[HSE06+SOC] interface of AlP1−xSbx (x = 0.75) with GaAs1−xSbx (x = 0.5) on a (110) InP substrate: conduction band offset of GaAs0.5Sb0.5 with respect to AlP0.25Sb0.75 = -0.177 eV, valence band offset of AlP0.25Sb0.75 with respect to GaAs0.5Sb0.5 = -0.213 eV, calculated energy gap of AlP0.25Sb0.75 = 1.12 eV, calculated energy gap of GaAs0.5Sb0.5 = 0.726 eV
[r2SCAN+rVV10] film of CuAu3 (100) [Pm-3m] on HfSe3 (001) [P2_1/m] (remark: this method failed a lab check: work of separation): ideal work of separation = 1.13 J/m^2